{"compound": "Sr2LaNi", "space_group": "Cmcm", "method": "anisotropic Eliashberg theory in PBEsol", "superconducting temperature by anisotropic Eliashberg theory [K]": 0.5}
{"compound": "LuHfAu₄", "space_group": "#123", "method": "anisotropic Eliashberg theory in PBEsol", "superconducting temperature by anisotropic Eliashberg theory [K]": 0.0}
{"compound": "rocksalt LuS", "space_group": "#225", "method": "anisotropic Eliashberg theory in PBEsol", "superconducting temperature by anisotropic Eliashberg theory [K]": 3.3}
{"compound": "Cr3Si-type Mo₃Sn", "method": "anisotropic Eliashberg theory in PBEsol", "superconducting temperature by anisotropic Eliashberg theory [K]": 0.9}
{"compound": "Nb3AuB4", "space_group": "P-6m2", "method": "anisotropic Eliashberg theory in PBEsol", "superconducting temperature by anisotropic Eliashberg theory [K]": 4.0}
{"compound": "Na₃Ba₅Pt", "space_group": "#107", "method": "anisotropic Eliashberg theory in PBEsol", "superconducting temperature by anisotropic Eliashberg theory [K]": 0.0}
{"compound": "Ti₂NbC₃", "space_group": "#194", "method": "anisotropic Eliashberg theory in PBEsol", "superconducting temperature by anisotropic Eliashberg theory [K]": 12.5}
{"compound": "Y₄GaGe₃", "space_group": "#25", "method": "anisotropic Eliashberg theory in PBEsol", "superconducting temperature by anisotropic Eliashberg theory [K]": 0.0}
{"compound": "AcSiH", "space_group": "#63", "method": "anisotropic Eliashberg theory in PBEsol", "superconducting temperature by anisotropic Eliashberg theory [K]": 0.0}
{"compound": "RhPdBe₂", "space_group": "#225", "method": "anisotropic Eliashberg theory in PBEsol", "superconducting temperature by anisotropic Eliashberg theory [K]": 0.0}
{"compound": "BaCuSi", "space_group": "#194", "method": "anisotropic Eliashberg theory in PBEsol", "superconducting temperature by anisotropic Eliashberg theory [K]": 1.3}
{"compound": "LiNb2Se4", "space_group": "R-3m", "method": "anisotropic Eliashberg theory in PBEsol", "superconducting temperature by anisotropic Eliashberg theory [K]": 2.8}
{"compound": "Sc5S4", "space_group": "P-3m1", "method": "anisotropic Eliashberg theory in PBEsol", "superconducting temperature by anisotropic Eliashberg theory [K]": 3.1}
{"compound": "NaInPb₆", "space_group": "#187", "method": "anisotropic Eliashberg theory in PBEsol", "superconducting temperature by anisotropic Eliashberg theory [K]": 3.9}
{"compound": "TiMo", "space_group": "#74", "method": "anisotropic Eliashberg theory in PBEsol", "superconducting temperature by anisotropic Eliashberg theory [K]": 6.3, "experiment": "Ti0.5Mo0.5 (alloy, β, Im-3m): superconducting temperature = 1.8 K (polycrystal, quenched from 1100 °C, magnetic)"}
{"compound": "B19 MoRh", "method": "anisotropic Eliashberg theory in PBEsol", "superconducting temperature by anisotropic Eliashberg theory [K]": 2.1, "experiment": "MoRh (A3, P63/mmc): superconducting temperature = 1.97 K"}
{"compound": "LiScIrAl", "space_group": "#216", "method": "anisotropic Eliashberg theory in PBEsol", "superconducting temperature by anisotropic Eliashberg theory [K]": 0.5}
{"compound": "H-phase Ti₂CS", "method": "anisotropic Eliashberg theory in PBEsol", "superconducting temperature by anisotropic Eliashberg theory [K]": 0.0}
{"compound": "CuAuBe₂", "space_group": "#225", "method": "anisotropic Eliashberg theory in PBEsol", "superconducting temperature by anisotropic Eliashberg theory [K]": 0.9}
{"compound": "SrSn", "space_group": "Cmcm", "method": "anisotropic Eliashberg theory in PBEsol", "superconducting temperature by anisotropic Eliashberg theory [K]": 0.0}
{"compound": "LiCaLaIr3", "space_group": "R3m", "method": "anisotropic Eliashberg theory in PBEsol", "superconducting temperature by anisotropic Eliashberg theory [K]": 3.8}
{"compound": "Ti₂ON", "space_group": "#166", "method": "anisotropic Eliashberg theory in PBEsol", "superconducting temperature by anisotropic Eliashberg theory [K]": 3.5}
{"compound": "YIr₂BeSi", "space_group": "#107", "method": "anisotropic Eliashberg theory in PBEsol", "superconducting temperature by anisotropic Eliashberg theory [K]": 0.0}
{"compound": "YRhSi₂", "space_group": "#63", "method": "anisotropic Eliashberg theory in PBEsol", "superconducting temperature by anisotropic Eliashberg theory [K]": 3.5}